Simulation summary

crystal, space group, case, functional, volume [Å³ per atom]
tetragonal AuPt₂Hf, "I4/mmm, tetragonal", under biaxial strain of +0.5% in the (001) plane, PET-MAD-S 1.6 (machine-learned potential), 16.8